DFT results

* rhombohedral YOF [R-3m], Nb on Y's site: r2SCAN (remark: the spin is unsure) unpaired electrons (charge +2) 0.0, unpaired electrons (charge +1) 1, unpaired electrons (charge 0) 2, local moment on the Nb atom (charge +1, in its PAW sphere) 0.78 μB, local moment on the Nb atom (charge 0, in its PAW sphere) 1.53 μB
* cubic AlP, B_P center: r2SCAN (remark: the spin is unsure) unpaired electrons (charge +1) 1, local moment on the B atom (charge +1, in its PAW sphere) 0.24 μB
* sphalerite (SZn), Ti_i center: r2SCAN (remark: the spin is unsure; a lower state may be missing; the guest may have taken a host atom's site) unpaired electrons (charge 0) 2, local moment on the Ti atom (charge 0, in its PAW sphere) 1.54 μB
* o-HfO2 [Pca2_1], Re_Hf center: r2SCAN (remark: the spin is unsure) unpaired electrons (charge -5) 0.0
* ordered Mg0.5Zn0.5O [Pmc2_1], B_O center, ordered alloy structure, 2a position with a local environment of 2 Mg and 2 Zn, site–neighbour distances averaging 1.98 Å: r2SCAN unpaired electrons (charge +5) 0.0, unpaired electrons (charge +3) 0.0, unpaired electrons (charge +2) 1, unpaired electrons (charge +1) 0.0, local moment on the B atom (charge +2, in its PAW sphere) 0.19 μB
* O6Pb2TiZr [R3m], Ir_Ti center: r2SCAN (remark: the spin is unsure) unpaired electrons (charge -1) 0.0, unpaired electrons (charge -5) 0.0, local moment on the Ir atom (charge +3, in its PAW sphere) 1.09 μB, local moment on the Ir atom (charge +2, in its PAW sphere) 1.47 μB, local moment on the Ir atom (charge +1, in its PAW sphere) 1.11 μB, local moment on the Ir atom (charge 0, in its PAW sphere) 0.64 μB
* Dy2O3 [Ia-3], Fe_i center: r2SCAN (remark: a lower state may be missing) unpaired electrons (charge +5) 3, unpaired electrons (charge +3) 5, unpaired electrons (charge +2) 4, unpaired electrons (charge +1) 3, unpaired electrons (charge 0) 2, unpaired electrons (charge -1) 1
* ceria (CeO2) [Fm-3m], Be on Ce's site: r2SCAN (remark: the spin is unsure) unpaired electrons (charge +4) 2, unpaired electrons (charge +3) 1, unpaired electrons (charge +2) 0.0, unpaired electrons (charge -2) 0.0, local moment on the Be atom (charge +4, in its PAW sphere) -0.01 μB, local moment on the Be atom (charge +3, in its PAW sphere) -0.01 μB